Simulation summary

harmonic transition-state theory on RPBE//rev-vdW-DF2 predicts that the reaction Ir(C2H4)2(Cp)* → Ir(C2H4)2* + (Cp)* on Ir(211) precovered with 7.7 O per nm² (lateral cell area: 1.82 nm²) (remark: the barrier may be too high, as the path starts above the reactants' lowest state; a lower path may have been missed; DFT didn't follow the whole path; may be too fast, as any rise to the separated fragments isn't counted) has a log10(k$_f$/s⁻¹) at 200 °C of -6.5, a log10(k$_f$/s⁻¹) at 300 °C of -3.2 and a log10(k$_f$/s⁻¹) at 400 °C of -1.0.
harmonic transition-state theory on r2SCAN+rVV10//rev-vdW-DF2 predicts that the surface reaction SiHN(CH$_3$)$_2$(a) → N(CH$_3$)$_2$(a) + SiH(a) on (Sc,Si)-terminated ScSi(010) in the c < a < b axis convention (remark: the same calculation in rev-vdW-DF2 missed its lab check on barriers) has a log10(k$_f$/s⁻¹) at 200 °C of 9.9, a log10(k$_f$/s⁻¹) at 300 °C of 10.6, a log10(k$_f$/s⁻¹) at 400 °C of 11.0 and a log10 of the reverse rate constant in s⁻¹ at 300 °C, per site at unit coverages of 5.3.
harmonic transition-state theory on optB88-vdW//rev-vdW-DF2 predicts that CH$_3$CH(CH$_3$)OH* dissociation to CH$_3$CH(CH$_2$)OH* + H* on CH$_2$CHCHCH$_2$/Ru(0001) with 2.0 CH$_2$CHCHCH$_2$ species/nm² (lateral cell area: 1.02 nm²) (remark: the same calculation in rev-vdW-DF2 missed its lab check on clean surfaces' barriers; may be too fast, as any rise to the separated fragments isn't counted) has a log10(k$_f$/s⁻¹) at 200 °C of 4.3, a log10(k$_f$/s⁻¹) at 300 °C of 5.7 and a log10(k$_f$/s⁻¹) at 400 °C of 6.7.
harmonic transition-state theory on r2SCAN+rVV10//rev-vdW-DF2 gives the elementary step Si$_3$H$_8$* + I* → SiH$_3$SiH$_2$SiH$_2$* + HI* on hexagonal MoSi$_2$(10-11) with Si termination (remark: the same calculation in rev-vdW-DF2 missed its lab check on barriers; the surface itself rearranges; the barrier may be too low, as DFT didn't follow the whole path) a log10 of the forward rate coefficient in s⁻¹ per surface site at 200 °C, for unit coverages of the reactants of -1.7, a log10 of the forward rate coefficient in s⁻¹ per surface site at 300 °C, for unit coverages of the reactants of 0.6 and a log10 of the forward rate coefficient in s⁻¹ per surface site at 400 °C, for unit coverages of the reactants of 2.2.
harmonic transition-state theory on RPBE//rev-vdW-DF2 predicts that the reaction Pt(CH3)3(Cp)* → Pt(CH3)2(Cp)* + CH3* on Si-terminated PtSi(011) (axes b < a < c) precovered with 3.8 N(CH3)2 per nm² (lateral cell area: 1.58 nm²) (remark: may be too fast, as any rise to the separated fragments isn't counted; the reactant is unbound in this method, so this means little) has a log10(k$_f$/s⁻¹) at 200 °C of -3.8, a log10(k$_f$/s⁻¹) at 300 °C of -1.0 and a log10(k$_f$/s⁻¹) at 400 °C of 0.9.
harmonic transition-state theory on rev-vdW-DF2 gives the reaction SiH3N(CH3)2* → SiH2N(CH3)2* + H* on Si-terminated NiSi2(111) precovered with 7.8 CO per nm² (1.15 nm² cell) (remark: this method missed its lab check on clean surfaces' barriers; the surface itself rearranges; an adsorbed state may be short-lived; the layer has a lower arrangement that the search missed; the layer is metastable; may be too fast, as any rise to the separated fragments isn't counted) a log10(k$_f$/s⁻¹) at 200 °C of 4.2, a log10(k$_f$/s⁻¹) at 300 °C of 5.7 and a log10(k$_f$/s⁻¹) at 400 °C of 6.8.
harmonic transition-state theory on rev-vdW-DF2 predicts that the reaction Ni(CH2CHCH2)(Cp)* → Ni(CH2CHCH2)* + (Cp)* on Ni/Si-terminated NiSi(010) (axes b < a < c) (remark: this method missed its lab check on barriers) has a log10(k$_f$/s⁻¹) at 200 °C of 10.8, a log10(k$_f$/s⁻¹) at 300 °C of 11.1, a log10(k$_f$/s⁻¹) at 400 °C of 11.4 and a log10 of the reverse rate constant in s⁻¹ at 300 °C, per site at unit coverages of -3.4.
harmonic transition-state theory on RPBE//rev-vdW-DF2 gives *N$_2$O → *NO + *N on Rh(111) predosed with oxygen to 9.9 atoms nm⁻² (lateral cell area: 1.01 nm²) (remark: the barrier may be far too high, as the path may not begin at the reactant's lowest pose; the layer rearranges into a higher form than its reference, and a lower one may exist; the search may have missed a lower arrangement of the layer; the saddle is mainly another motion than the bond's breaking; the reactant is unbound in this method, so this means little) a log10(k$_f$/s⁻¹) at 200 °C of -8.2, a log10(k$_f$/s⁻¹) at 300 °C of -4.9 and a log10(k$_f$/s⁻¹) at 400 °C of -2.5.